DFT results

According to DFT (r2SCAN), F on O's site in amorphous InGaZnO4 of low density (5.24 g/cm³) (at an O site originally bonded to Ga at 1.82 Å, Zn at 1.90 Å, In at 2.11 Å) (remark: a learned potential made the glass; not checked against measurements; one site in one model; in a larger cell the conduction band may take its electrons) has a (-/+) thermodynamic transition level below the conduction band edge of -0.40 eV.